crystal; case; method; remark; result
monoclinic P21/c Hf0.5Zr0.5O2 with 12.5% cation-site Tm doping and 3.12% of O sites vacant for charge compensation; stress-free, one quasi-random Hf14Zr14Tm4O62 cell; DFT (PBEsol); -; "tr(ε^S)/3 (static, relative) 18.8; lowest principal static κ at fixed strain 16.2; second-largest principal static permittivity at constant strain 19.2; maximum principal static dielectric constant, strain-clamped 21.0"
polar orthorhombic (Pca21) HfO2 with Y on 6.25% of the cation sites, Ce on 3.12% of the cation sites and compensating vacancies on 1.56% of the O sites; stress-free, one quasi-random Hf29Y2CeO63 cell; r2SCAN meta-GGA; -; "tr(ε^S)/3 (static, relative) 22.4; static dielectric tensor component ε_11 at fixed strain, with 1 along the long axis a 19.8; static dielectric constant along b at fixed strain 23.7; static dielectric tensor component ε_33 at fixed strain, with 3 along the polar axis c 23.5"
8-formula-unit SrHfO3 perovskite supercell with 2 Sn substituted for Hf; one quasi-random cell, stress-free, space group P21/m, pseudocubic axes a ≤ b ≤ c, single domain at 0 K and fixed strain; DFT-LDA; the same calculation in r2SCAN+rVV10 missed its lab check; "avg. static dielectric constant κ 23.7; total (electronic + ionic) dielectric constant along a 25.5; ε_b(0) 22.9; ε_c(0) 22.8"
La/P co-substituted Pca2₁ Hf0.5Zr0.5O2 (La on 3.12% of cation sites, P on 3.12% of cation sites); stress-free, one quasi-random Hf15Zr15LaPO64 cell; r2SCAN meta-GGA; -; "tr(ε^S)/3 (static, relative) 24.8; static dielectric tensor component ε_11 at fixed strain, with 1 along the long axis a 21.0; static dielectric constant along b at fixed strain 26.6; static dielectric tensor component ε_33 at fixed strain, with 3 along the polar axis c 26.9"
monoclinic P21/c Hf0.75Zr0.25O2 with 12.5% cation-site Y doping and 3.12% of O sites vacant for charge compensation; stress-free, one quasi-random Hf21Zr7Y4O62 cell; HSE06 hybrid DFT; -; "tr(ε^S)/3 (static, relative) 17.3; lowest principal static κ at fixed strain 15.2; second-largest principal static permittivity at constant strain 17.6; maximum principal static dielectric constant, strain-clamped 19.1"
monoclinic P21/c ZrO2 with 18.8% cation-site Pr doping and 4.69% of O sites vacant for charge compensation; stress-free, one quasi-random Zr26Pr6O61 cell; r2SCAN meta-GGA; -; "tr(ε^S)/3 (static, relative) 21.2; lowest principal static κ at fixed strain 18.6; second-largest principal static permittivity at constant strain 21.7; maximum principal static dielectric constant, strain-clamped 23.5"
KNbO3 perovskite; (110) film at 0% biaxial strain, space group R3m, pseudocubic axes a ≤ b, single domain at 0 K and fixed strain; DFT (PBEsol); "the same calculation in r2SCAN+rVV10 missed its lab check; the cell is polar, so this may be a frozen ferroelectric's response; one mode may be slightly unstable"; "avg. static dielectric constant κ 44.6; static out-of-plane permittivity 37.1; total (electronic + ionic) dielectric constant along a 44.3; ε_b(0) 44.3; ε_c(0) 45.1"